Q: What does r2SCAN+rVV10//rev-vdW-DF2 give for the reaction BH3* + Cl* → BH2* + HCl* on Mo(321) precovered with 7.2 Cl per nm² (1.11 nm² cell) (remark: the same calculation in rev-vdW-DF2 missed its lab check on clean surfaces' barriers; the layer rearranges into a higher form than its reference, and a lower one may exist; it binds differently on the clean surface)?
A: The ΔΔE_TS (covered − clean, each vs. gas phase) is 0.61 eV.

Task: estimate the RPBE//rev-vdW-DF2 result for the reaction Ru(hfac)2(CO)2* → Ru(hfac)2(CO)* + CO* on Ru(0001) precovered with 5.0 H per nm² (1.59 nm² cell, hfac: hexafluoroacetylacetonate) (remark: the search may have missed a lower arrangement of the layer; the top lies below the separated reactants or products).
Answer: ΔΔE_TS (covered − clean, each vs. gas phase) 0.29 eV

Q: What does optB88-vdW//rev-vdW-DF2 give for the reaction Ir(CH2CHCH2)3* → Ir(CH2CHCH2)2(CH2CCH2)* + H* on Ir(111) precovered with 5.6 NH per nm² (1.61 nm² cell) (remark: the same calculation in rev-vdW-DF2 missed its lab check on clean surfaces' barriers; the layer has a lower arrangement that the search missed; the search may have missed a lower arrangement of the layer; it binds differently on the clean surface)?
A: The ΔΔE_TS (covered − clean, each vs. gas phase) is 1.08 eV.

Q: What does RPBE//rev-vdW-DF2 give for RhCl(CO)<sub>2</sub>* + Si* → Rh(CO)<sub>2</sub>* + SiCl* on Rh(211) predosed to 3.7 Si per nm² (1.07 nm² cell) (remark: the clean surface's value is doubtful)?
A: The ΔΔE_TS (covered − clean, each vs. gas phase) is -0.40 eV.